DFT results

| compound | theory | remark | result |
|---|---|---|---|
| R-3m SrSn2As2(0001) on Fm-3m HfO2(111) | r2SCAN+rVV10 with HSE06 band edges | this method failed a lab check: a barrier's change between two metals on one substrate | electron barrier 1.19 eV; hole barrier 4.24 eV |
| Zn(0001) on ZnTiO3(10−14) (ilmenite structure) | r2SCAN+rVV10 with HSE06 band edges | - | electron barrier 0.843 eV |
| hexagonal Pt₂B (0001) on a rhombohedral alumina (01-12) substrate | r2SCAN+rVV10 with HSE06 band edges | this method failed a lab check: a barrier's change between two metals on one substrate | electron barrier 4.47 eV; hole barrier 3.72 eV |
| single-layer bismuth oxyiodide contacted by Td-WTe₂ | r2SCAN+rVV10 with HSE06 band edges | this method failed a lab check: a barrier's change between two contacts, against spectra | electron barrier -0.0273 eV; hole barrier 2.08 eV |